Calculated properties

α-quartz SiO2 (P3221), B on Si's site next to interstitial Cu, charge +1, spin 1/2, about C1 symmetry, nucleus: O with 2 Si at 1.65 to 1.66 Å, 2.44 Å from the atom with the most spin by hybrid DFT (HSE06) => ¹⁷O Fermi contact term -21.0 MHz, ¹⁷O anisotropic HFCC A_aniso (A∥ = A_iso + 2A_aniso) -6.10 MHz, e²qQ/h for ¹⁷O -4.95 MHz, η_EFG 0.74, atomic spin population (Voronoi partitioning) 0.031 electrons, atomic s spin population ρ_s (PAW sphere) 0.003 electrons